Within GGA-PBEsol, the solute Mn on the (111) surface of copper [Fm-3m] (Mn adatom in a terrace hcp hollow of the unreconstructed stepped (332) surface, 11.7 Å terraces separated by close-packed B steps with triangular microfacets, one adatom per 7.6 Å of step) is found to have a height above the unrelaxed terrace of 1.85 Å and a shortest Mn-Cu distance of 2.40 Å. Within GGA-PBEsol, the solute Ag on the (111) surface of Ni [Fm-3m] (unreconstructed, with the B step (close-packed, with a triangular microfacet), on the vicinal (332) surface with terraces 11.3 Å wide, one Ag per 7.3 Å of step, with Ag as an adatom on the terrace, in an fcc hollow) is found to have a height above the unrelaxed terrace of 2.04 Å and a shortest Ag-Ni distance of 2.53 Å. Within GGA-PBEsol, adsorbed atomic O on the (0001) surface of ruthenium [P63/mmc] (O in a mid-terrace hcp site, bound to 3 terrace Ru atoms, one O per 8.1 Å of step, close-packed A step (square microfacet), unreconstructed vicinal (01-19) surface, alternating A and B steps, mean terrace width 10.5 Å) is found to have a height above the unrelaxed terrace of 1.12 Å and a shortest O-Ru distance of 1.98 Å. Adsorbed atomic S on the (111) surface of Ag [Fm-3m] (unreconstructed, with the B step (close-packed, with a triangular microfacet), on the vicinal (332) surface with terraces 13.2 Å wide, one S per 8.6 Å of step, with S in the terrace's middle, in an hcp hollow, bonded to 3 Ag of the terrace) was studied in GGA-PBEsol, where its height above the unrelaxed terrace equals 1.69 Å and its shortest S-Ag distance equals 2.41 Å.